rev-vdW-DF2 predicts that the reaction MoO(PhEt)* → Mo(PhEt)* + O* on Mo(321) (PhEt: ethylbenzene) (remark: this method missed its lab check) has an intrinsic activation energy of the surface step, from the adsorbed reactant of 0.97 eV.
rev-vdW-DF2 gives the reaction Ru(chd)(CO)3* → Ru(chd)(CO)2* + CO* on Al-terminated RuAl(100) (chd: 1,3-cyclohexadiene) (remark: this method missed its lab check; an adsorbed state has a lower form, perhaps behind a barrier; DFT didn't follow the whole path) an intrinsic activation energy of the surface step, from the adsorbed reactant of 0.32 eV.
r2SCAN+rVV10//rev-vdW-DF2 predicts that the reaction SiHCl3* → SiHCl2* + Cl* on Si-terminated hexagonal MoSi2(10-11) (remark: the same calculation in rev-vdW-DF2 missed its lab check; the saddle is mainly another motion than the bond's breaking; further bonds break past the saddle) has an intrinsic activation energy of the surface step, from the adsorbed reactant of 0.36 eV and a transition-state energy relative to the gas-phase reactant of -0.06 eV.
optB88-vdW//rev-vdW-DF2 predicts that the reaction Rh(acac)(cod)* → Rh(CH3C(O)CHC(CH2)O)(cod)* + H* on Rh(111) precovered with 5.1 H per nm² (1.57 nm² cell, acac: acetylacetonate, cod: 1,5-cyclooctadiene) (remark: the same calculation in rev-vdW-DF2 missed its lab check on clean surfaces' barriers) has an intrinsic activation energy of the surface step, from the adsorbed reactant of 0.56 eV and a change in apparent activation energy relative to the clean surface, both measured from the gas phase of 0.10 eV.